Computed values

RuRhZnSn in No. 216; r2SCAN+SOC; ΔE_f: -0.33 eV atom⁻¹
Ta2GeSi3 in No. 129; AM05 (remark: doubtful: it includes the strain energy of another functional's geometry); ΔE_f: -0.48 eV atom⁻¹
Mo6GaGe in Pm-3; TM; ΔE_f: -0.25 eV atom⁻¹
LaRuCuB2 in No. 119; mBEEF; ΔE_f: -0.23 eV atom⁻¹
BaLa2InN in No. 123; PET-OMat-S (machine-learned potential); ΔE_f: -0.69 eV atom⁻¹
MgCdZnO3 in Imm2; r2SCAN+D3(BJ) (remark: doubtful: it includes the strain energy of another functional's geometry); ΔE_f: -1.91 eV atom⁻¹
TaTi2Si3C6 in No. 156; PBEsol; ΔE_f: -0.07 eV atom⁻¹
Ta2V3 in Fmmm; RPA@r2SCAN; ΔE_f: 0.04 eV atom⁻¹
AlGaTe3 in Cmc21; HSE06+D3(BJ); ΔE_f: -0.43 eV atom⁻¹
TaNbCo6Al4 in No. 139; TM; ΔE_f: -0.45 eV atom⁻¹
ZrV3Ru4 in No. 123; MACE-MPA-0 (machine-learned potential); ΔE_f: -0.27 eV atom⁻¹
TiPdPt in No. 194; PBEsol; ΔE_f: -0.78 eV atom⁻¹
TiRhNiCu in Pmmm; r2SCAN; ΔE_f: -0.50 eV atom⁻¹
Sc4In3N7 in R3m; PBEsol; ΔE_f: -1.09 eV atom⁻¹
CuSc2ZrO in No. 123; MACE-MPA-0 (machine-learned potential); ΔE_f: -1.25 eV atom⁻¹
LaIrIn3 in No. 107; HSE06; ΔE_f: -0.50 eV atom⁻¹
IrRhCdGa in No. 216; PET-OMat-S (machine-learned potential); ΔE_f: -0.19 eV atom⁻¹
BaSr3AsSbBr2 in No. 6; PET-MAD-S 1.6 (machine-learned potential); ΔE_f: -1.86 eV atom⁻¹
In2GaAl2Sb5 in No. 44; PET-OMat-S (machine-learned potential); ΔE_f: -0.12 eV atom⁻¹
Sr2CuRuFe2Si4 in No. 21; r2SCAN; ΔE_f: -0.39 eV atom⁻¹
LiBiF4 in No. 141; SevenNet-l3i5 (machine-learned potential); ΔE_f: -2.61 eV atom⁻¹
LaTiAs2 in R-3m; MACE-MPA-0 (machine-learned potential); ΔE_f: -1.14 eV atom⁻¹
Be2CuInTe4 in No. 121; SCAN (remark: doubtful: it includes the strain energy of another functional's geometry); ΔE_f: -0.35 eV atom⁻¹
TaCu3 in No. 187; optB88-vdW (remark: doubtful: it includes the strain energy of another functional's geometry); ΔE_f: 0.17 eV atom⁻¹